Simulation summary

Within PBEsol ΔSCF on r²SCAN+rVV10 geometries, a surface Ru atom (bonded to 9 Ru, and to C of the adsorbate; 1.1 Å below the adsorbate-free surface's top heavy atom) beside reacted GaEt3 (split into C4H10Ga (on Ru) and C2H5 (on Ru)) on O-precovered Ru(0001) (0.25 ML, hcp sites, 2×2) (coverage 0.99 per nm²) (remark: its lab check passed, but had no case like this; other products may be lower) is found to have a Ru 3d5/2 BE (vs. E_F, one-point calibration to experiment) of 279.61 eV and a Ru 3d5/2 core-level shift with respect to the substrate line of -0.39 eV.